Calculated properties

When Au$_{2}$MgZr$_{2}$ [P4/mbm, no. 127] is calculated with r2SCAN meta-GGA, the interband ε2 (0.5 eV) is 43, the interband ε2 (0.75 eV) is 48, the interband ε2 (1 eV) is 44, the interband ε2 (1.25 eV) is 32, the interband ε2 (1.5 eV) is 27 and the interband ε2 (2 eV) is 19.
We ran r2SCAN meta-GGA on Mo$_{4}$O$_{3}$Zr$_{9}$ [P6$_{3}$/mmc, no. 194] and found that its interband ε2 (0.5 eV) is 65, its interband ε2 (0.75 eV) is 53, its interband ε2 (1 eV) is 42, its interband ε2 (1.25 eV) is 38, its interband ε2 (1.5 eV) is 33 and its interband ε2 (2 eV) is 26.
We ran r2SCAN meta-GGA on Au$_{2}$CuZr [Pmmn, no. 59] and found that its interband ε2 (3 eV) is 11 and its interband ε2 (5 eV) is 10.
When Al$_{5}$MnNiZr [I4mm, no. 107] is calculated with r2SCAN meta-GGA, the interband ε2 (3 eV) is 17 and the interband ε2 (5 eV) is 12.
When SiTeZr [P4/nmm, no. 129] is calculated with r²SCAN+rVV10, the interband ε2 (3 eV) is 12 and the interband ε2 (5 eV) is 13.
We ran r²SCAN+rVV10 on CuGa$_{2}$Te$_{4}$ [P$\bar{4}$2m, no. 111] and found that its interband ε2 (3 eV) is 7.0 and its interband ε2 (5 eV) is 11.
We ran r2SCAN meta-GGA on In$_{3}$Ir$_{2}$Mg$_{3}$Pd [P$\bar{6}$2m, no. 189] and found that its interband ε2 (0.5 eV) is 84, its interband ε2 (0.75 eV) is 41, its interband ε2 (1 eV) is 38, its interband ε2 (1.25 eV) is 32, its interband ε2 (1.5 eV) is 24 and its interband ε2 (2 eV) is 12.
When GaS$_{2}$Sn [I4/mcm, no. 140] is calculated with r2SCAN meta-GGA, the interband ε2 (0.5 eV) is 17, the interband ε2 (0.75 eV) is 5.8, the interband ε2 (1 eV) is 3.7, the interband ε2 (1.25 eV) is 3.2, the interband ε2 (1.5 eV) is 3.7 and the interband ε2 (2 eV) is 1.8.